Computed values

[PBEsol] Fe3Ir, (100) slab, about 8 Å thick ({0001} on the underlying hexagonal axes), with Co for the outermost Fe (remark: doubtful): vacuum work function = 5.25 eV
[TASK] Ti2Ni3Cu (11-20) (P-3m1), 4.1 Å film: vacuum work function = 3.87 eV
[PBEsol] Zr3Ta2AlC2 (11-20) (P3m1), 4.7 Å film: vacuum work function = 3.62 eV
[HSE06] EuIr2Si2 (100) (I4/mmm), 6.1 Å film: vacuum work function = 4.29 eV
[HSE06] ZrAu3 (100) (Pmmn), 7.2 Å film: vacuum work function = 4.51 eV
[PBEsol] PtPdCu2 (110) (Fm-3m), 4.2 Å film: vacuum work function = 5.30 eV
[HISS] NbW2Mo3 (010) (Cmmm), 9.5 Å film: vacuum work function = 3.72 eV
[BLYP] LaAgZn2 (Pnma), (001) surface, 15.3 Å film: vacuum work function = 1.81 eV